Crystal & Space group & Case & Functional & Result \\
\hline
β′-RuTa & - & -1.5% uniaxial strain along [001] & DFT (PBEsol) & density of states N(E) averaged over approximately EF ± 0.2 eV 0.995 states/eV per atom; average Fermi velocity 4.816 10⁵ m/s; strain energy 1.961 meV atom⁻¹; uniaxial stress (tension positive) -2.702 GPa \\
orthorhombic SnCu2GeO6 & Pmm2 & - & DFT-LDA & density of states N(E) averaged over approximately EF ± 0.2 eV 0.461 states/eV per atom \\
hexagonal MoTa2S4Se2 & P-6m2 & +1.5% biaxial strain in the (0001) plane & rev-vdW-DF2 & density of states N(E) averaged over approximately EF ± 0.2 eV 0.619 states/eV per atom; strain energy 5.996 meV atom⁻¹; direction-averaged in-plane stress σip (positive for tension) 3.317 GPa \\
Sn6NO & R-3 & - & r2SCAN meta-GGA & density of states N(E) averaged over approximately EF ± 0.2 eV 0.517 states/eV per atom \\
rhombohedral platinum & R-3m & - & r²SCAN+rVV10 & density of states N(E) averaged over approximately EF ± 0.2 eV 1.697 states/eV per atom; average Fermi velocity 3.816 10⁵ m/s \\
monoclinic ScBN2 & C2/m & +1% uniaxial strain along [100] & DFT (PBEsol) & density of states N(E) averaged over approximately EF ± 0.2 eV 0.138 states/eV per atom; strain energy 1.032 meV atom⁻¹; uniaxial stress (tension positive) 3.549 GPa \\
hexagonal Pb2NiPdLa2 & P-6m2 & - & TM & density of states N(E) averaged over approximately EF ± 0.2 eV 0.626 states/eV per atom \\
Ti3Co3Cu4 & P3m1 & - & r2SCAN meta-GGA & density of states N(E) averaged over approximately EF ± 0.2 eV 0.730 states/eV per atom; spin polarisation near the Fermi level -26.11 %; largest atomic spin magnetic moment 1.898 Bohr magnetons \\